Compound & Case & Method & Size of the transition state's single imaginary frequency [cm^-1] & C-H bond length in the transition state (breaking bond) [Å] & Ru-C bond length in the transition state (breaking bond) [Å] & Forming C-H bond distance at the TS [Å] \\
\hline
the gas-phase reaction Ru(CH2CHCH2)2(cod) → Ru(cyclo[CH2CH2CHCHCH2CHCHCH])(CH2CHCH2) + CH3CHCH2 & cod: 1,5-cyclooctadiene & PBE0-D3(BJ) & 1699 & 1.473 & 2.251 & 1.608 \\